DFT results

At the r²SCAN level, Mg2Mn3S2Te3 (R3m) shows a volume per atom of 28.3 A^3/atom.
According to r²SCAN, A15 V3Si (Pm-3n) (-1.5% uniaxial strain along [111]) has an average DOS within approximately ±0.2 eV of the Fermi level of 1.402 states/eV per atom, a total energy per atom referenced to zero strain of 1.343 meV per atom and a uniaxial stress σ (positive in tension) of -2.747 GPa.
At the r²SCAN level, MoWN2 (P-6m2) (at 5 GPa) shows a relative volume change of -1.281 %.
At the rev-vdW-DF2 level, AlBNSb (P3m1) shows a volume per atom of 15.0 A^3/atom.
At the PBEsol level, Sc4AgNi2Cd (R-3m) (on the lattice of Sc4AgNi2Zn) shows a B0 of 121 GPa.
According to PBEsol, cubic quadruple perovskite LaMn7O12 (at 4 GPa) has a volume per atom of 9.9 A^3/atom.
According to Stillinger-Weber (force field), ordered ZnSe0.5Te0.5 (P3m1) has a B0 of 76 GPa.
At the rVV10 level, C2H9N4Te4P (Cc) shows a computed energy band gap of 0.90 eV.
According to r²SCAN, La3Ag3Sb4 (I-43d) (on the lattice of La3Au3Sb4) has a computed energy band gap of 0.68 eV.
According to PBEsol, FeIrN4 (P21212) has a volume per atom of 8.2 A^3/atom.
According to r²SCAN+D3(BJ), C3H12AlN (R3m) (+2.4% biaxial strain in the (11-20) plane) has an average electron effective mass of 1.54 mₑ.
According to PBEsol, ZrCd2Sb (I-4m2) has a single-crystal elastic constant C13 of 59.37 GPa, a single-crystal elastic constant C33 of 154.6 GPa, a single-crystal elastic constant C44 of 40.94 GPa, a polycrystalline Poisson's ratio ν (Hill average) of 0.296, a longitudinal acoustic velocity (polycrystalline average) of 4.179 km/s and a polycrystalline transverse sound velocity of 2.248 km/s.